DFT results

Task: estimate the PBEsol result for the (110) surface of Ag4CuZn5 (No. 123) (8.3 Å film).
Answer: work function Φ 4.56 eV

Q: What does rMS-RPBEl give for the (100) surface of Ti2Pt2Pd (No. 127) (7.3 Å film)?
A: The work function Φ is 4.26 eV.

Q: What does LDA give for a Ta dopant on a Ti site (Ta(Ti)) in a sheet of TiS2 (titanium disulfide) (6.25% Ta)?
A: The work function Φ is 5.89 eV.

Task: estimate the HSE06 result for the (001) surface of VMoRu (No. 129) (9.2 Å film).
Answer: work function Φ 3.76 eV